Within SevenNet-0 (machine-learned potential), Nb₂GeO₆ (space group Cc) is found to have an isotropic shear modulus μ (Hill approximation) of 43.39 GPa, a Hill-averaged Young's modulus of 111.3 GPa and a Voigt-Reuss-Hill Poisson ratio ν_VRH of 0.283.

NaLiMnBr4 (space group I-4) was studied in PET-OMat-S (machine-learned potential), where its isotropic shear modulus μ (Hill approximation) equals 2.54 GPa, its Hill-averaged Young's modulus equals 6.87 GPa, its stiffness matrix element C11 equals 10.42 GPa, its stiffness matrix element C12 equals 5.69 GPa, its stiffness matrix element C13 equals 6.82 GPa and its stiffness matrix element C33 equals 9.05 GPa.

InBiTe₂ (space group Cm) was studied in DFT (PBEsol), where its isotropic shear modulus μ (Hill approximation) equals 15.49 GPa, its Hill-averaged Young's modulus equals 39.88 GPa, its Voigt-Reuss-Hill Poisson ratio ν_VRH equals 0.288, its longitudinal sound velocity vl (polycrystalline) equals 2.675 km s⁻¹, its polycrystalline shear wave velocity equals 1.460 km s⁻¹ and its Debye characteristic temperature from elastic data equals 151.0 K.

BaIr₂Sn₂ (space group P4/nmm) was studied in PET-MAD-S 1.6 (machine-learned potential), where its isotropic shear modulus μ (Hill approximation) equals 32.73 GPa, its Hill-averaged Young's modulus equals 87.90 GPa, its stiffness matrix element C11 equals 141.1 GPa, its stiffness matrix element C12 equals 62.64 GPa, its stiffness matrix element C13 equals 77.92 GPa and its stiffness matrix element C33 equals 120.4 GPa.